Calculated properties

rock-salt plutonium monobismuthide (110), 8.9 Å slab / LDA (remark: not the ground state; doubtful: it includes the strain energy of another functional's geometry) / surface energy σ 1.13 J/m²
monoclinic K<sub>2</sub>PbGe<sub>2</sub>Se<sub>4</sub> (C2/m) / B3PW91 / calculated bandgap 1.71 eV
rhombohedral Y<sub>8</sub>C<sub>3</sub>N (R-3m), neutral yttrium vacancy (V<sub>Y</sub>) (next to 2 C and 1 N), supercell size: 24 atoms / r2SCAN / mean density of states in a window of roughly ±0.4 eV centred on E<sub>F</sub> 0.672 states/eV per atom
cubic VCrFeSi (110) (F-43m), 4.0 Å slab / PBEsol (remark: doubtful) / vacuum work function 4.65 eV
trigonal PdNiIn<sub>3</sub> (11-20) (P-3m1), 8.9 Å slab / PBEsol / mean density of states in a window of roughly ±0.2 eV centred on E<sub>F</sub> 0.432 states/eV per atom
cubic LaYRu<sub>4</sub> (F-43m), platinum at the ruthenium position (Pt<sub>Ru</sub>), substituted fraction x = 1/16 / PBEsol / mean density of states in a window of roughly ±0.4 eV centred on E<sub>F</sub> 1.262 states/eV per atom
monoclinic ordered Sc<sub>0.5</sub>In<sub>0.5</sub>N (C2/c), neutral lithium at an interstitial site (Li<sub>i</sub>), pure-element reservoirs, 32-atom supercell / MACE-MPA-0 (machine-learned potential) / formation energy 2.33 eV
rhombohedral Y<sub>3</sub>N<sub>2</sub> (11-20) (R-3m), 5.2 Å slab / r2SCAN / surface energy σ 1.55 J/m²